tetragonal Sr2RuSnO6 (I4/m), ε_[001] = +1%, uniaxial / optB86b-vdW / density of states within about 0.2 eV of the Fermi energy 0.513 states/eV per atom / spin polarisation of the electronic states near the Fermi level -99.59 % / maximum site-projected spin moment 1.387 Bohr magnetons
CuZr (Cmcm) / DFT (r2SCAN) / density of states within about 0.2 eV of the Fermi energy 0.908 states/eV per atom / ⟨v<sub>F</sub>⟩ 2.521 10⁵ m/s
Ga<sub>3</sub>AsSb<sub>2</sub> (No. 156) / WC (remark: doubtful) / density of states within about 0.2 eV of the Fermi energy 0.040 states/eV per atom
Ge<sub>2</sub>Sn (No. 156) / WC / density of states within about 0.2 eV of the Fermi energy 0.072 states/eV per atom